DFT results

r2SCAN gives monoclinic cerium americium nitride CeAm5N6 in C2/m, monoclinic an average volume of cerium atoms by Bader partitioning of 17.2 Å3, an average volume of americium atoms by Bader partitioning of 18.2 Å3 and an average volume of nitrogen atoms by Bader partitioning of 13.6 Å3.
r2SCAN+U gives Ca2ScPuO6 in P21/c an average volume of calcium atoms by Bader partitioning of 11.9 Å3, an average volume of scandium atoms by Bader partitioning of 8.4 Å3, an average volume of plutonium atoms by Bader partitioning of 14.4 Å3 and an average volume of oxygen atoms by Bader partitioning of 14.2 Å3.
r2SCAN gives tetragonal intermetallic CaRh2Ga2 in P4/nmm, tetragonal an average volume of calcium atoms by Bader partitioning of 13.6 Å3, an average volume of rhodium atoms by Bader partitioning of 22.6 Å3 and an average volume of gallium atoms by Bader partitioning of 15.7 Å3.
r2SCAN gives orthorhombic DySeO3Cl in Pnma, orthorhombic an average volume of dysprosium atoms by Bader partitioning of 13.7 Å3, an average volume of selenium atoms by Bader partitioning of 16.5 Å3, an average volume of chlorine atoms by Bader partitioning of 33.3 Å3 and an average volume of oxygen atoms by Bader partitioning of 15.8 Å3.
r2SCAN gives trigonal Ag2PF8 in P-3m1, trigonal an average volume of silver atoms by Bader partitioning of 20.2 Å3, an average volume of phosphorus atoms by Bader partitioning of 2.1 Å3 and an average volume of fluorine atoms by Bader partitioning of 13.9 Å3.
r2SCAN+U gives CuNb2O6 in C2/m an average volume of copper atoms by Bader partitioning of 10.0 Å3, an average volume of niobium atoms by Bader partitioning of 9.5 Å3 and an average volume of oxygen atoms by Bader partitioning of 13.3 Å3.
r2SCAN+rVV10 gives hexagonal MoSeS (molybdenum sulfide selenide) in P-6m2, hexagonal an average volume of molybdenum atoms by Bader partitioning of 13.1 Å3, an average volume of selenium atoms by Bader partitioning of 23.2 Å3 and an average volume of sulfur atoms by Bader partitioning of 21.6 Å3.
r2SCAN gives orthorhombic titanium rhodium germanide Ti2Rh5Ge in Pbam, orthorhombic an average volume of titanium atoms by Bader partitioning of 8.9 Å3, an average volume of rhodium atoms by Bader partitioning of 16.2 Å3 and an average volume of germanium atoms by Bader partitioning of 12.8 Å3.
r2SCAN predicts that rhombohedral intermetallic Cr3Co2Ga2 in R3m, rhombohedral has an average volume of chromium atoms by Bader partitioning of 11.7 Å3, an average volume of cobalt atoms by Bader partitioning of 12.8 Å3 and an average volume of gallium atoms by Bader partitioning of 13.2 Å3.
r2SCAN gives TaVSi in P-62m an average volume of tantalum atoms by Bader partitioning of 15.5 Å3, an average volume of vanadium atoms by Bader partitioning of 10.9 Å3 and an average volume of silicon atoms by Bader partitioning of 17.6 Å3.
r2SCAN+U gives triclinic actinium nickel neptunium oxide Ac2NiNpO8 in P-1, triclinic an average volume of nickel atoms by Bader partitioning of 11.4 Å3, an average volume of actinium atoms by Bader partitioning of 21.5 Å3, an average volume of neptunium atoms by Bader partitioning of 13.6 Å3 and an average volume of oxygen atoms by Bader partitioning of 14.0 Å3.
r2SCAN+rVV10 gives orthorhombic sodium strontium mercury antimonide Na2SrHgSb2 in Pmc21, orthorhombic an average volume of sodium atoms by Bader partitioning of 11.0 Å3, an average volume of strontium atoms by Bader partitioning of 20.6 Å3, an average volume of mercury atoms by Bader partitioning of 30.8 Å3 and an average volume of antimony atoms by Bader partitioning of 50.2 Å3.
r2SCAN gives La2Nb2O5Se2 in I4/mmm an average volume of lanthanum atoms by Bader partitioning of 18.8 Å3, an average volume of niobium atoms by Bader partitioning of 11.1 Å3, an average volume of oxygen atoms by Bader partitioning of 15.0 Å3 and an average volume of selenium atoms by Bader partitioning of 29.0 Å3.
r2SCAN predicts that Sr3Pd4Sn2 in C2/m has an average volume of strontium atoms by Bader partitioning of 20.4 Å3, an average volume of palladium atoms by Bader partitioning of 26.3 Å3 and an average volume of tin atoms by Bader partitioning of 29.4 Å3.
r2SCAN predicts that Pd2AuIn in Pmma has an average volume of palladium atoms by Bader partitioning of 16.7 Å3, an average volume of gold atoms by Bader partitioning of 18.3 Å3 and an average volume of indium atoms by Bader partitioning of 15.2 Å3.
r2SCAN gives hexagonal niobium phosphide Nb12P7 in P-6, hexagonal an average volume of niobium atoms by Bader partitioning of 14.5 Å3 and an average volume of phosphorus atoms by Bader partitioning of 17.7 Å3.
r2SCAN predicts that SrMgAl2Ge2 in P-3m1 has an average volume of strontium atoms by Bader partitioning of 20.2 Å3, an average volume of magnesium atoms by Bader partitioning of 6.8 Å3, an average volume of aluminum atoms by Bader partitioning of 16.5 Å3 and an average volume of germanium atoms by Bader partitioning of 34.8 Å3.
r2SCAN gives cubic intermetallic BaSn2 in Fd-3m, cubic an average volume of barium atoms by Bader partitioning of 29.3 Å3 and an average volume of tin atoms by Bader partitioning of 33.4 Å3.
r2SCAN predicts that Sc2Zr4Ga3C3 in C2/c has an average volume of scandium atoms by Bader partitioning of 11.7 Å3, an average volume of zirconium atoms by Bader partitioning of 13.9 Å3, an average volume of gallium atoms by Bader partitioning of 26.6 Å3 and an average volume of carbon atoms by Bader partitioning of 15.6 Å3.
r2SCAN gives tetragonal ordered Ba1.5Sr0.5Mg in P4/mmm, tetragonal an average volume of barium atoms by Bader partitioning of 40.9 Å3, an average volume of strontium atoms by Bader partitioning of 66.7 Å3 and an average volume of magnesium atoms by Bader partitioning of 51.5 Å3.
r2SCAN predicts that tetragonal intermetallic ThPd6Hg in P4/mmm, tetragonal has an average volume of thorium atoms by Bader partitioning of 18.3 Å3, an average volume of palladium atoms by Bader partitioning of 17.0 Å3 and an average volume of mercury atoms by Bader partitioning of 18.2 Å3.
r2SCAN gives triclinic SnAg2AsS4 in P1, triclinic an average volume of silver atoms by Bader partitioning of 19.3 Å3, an average volume of tin atoms by Bader partitioning of 19.9 Å3, an average volume of arsenic atoms by Bader partitioning of 17.7 Å3 and an average volume of sulfur atoms by Bader partitioning of 23.3 Å3.
r2SCAN predicts that hexagonal intermetallic ThCoGa in P-62m, hexagonal has an average volume of thorium atoms by Bader partitioning of 22.1 Å3, an average volume of cobalt atoms by Bader partitioning of 16.4 Å3 and an average volume of gallium atoms by Bader partitioning of 17.1 Å3.
r2SCAN+U gives CaLaCrSnO6 in Pc an average volume of calcium atoms by Bader partitioning of 11.7 Å3, an average volume of lanthanum atoms by Bader partitioning of 17.3 Å3, an average volume of chromium atoms by Bader partitioning of 7.7 Å3, an average volume of tin atoms by Bader partitioning of 9.5 Å3 and an average volume of oxygen atoms by Bader partitioning of 12.7 Å3.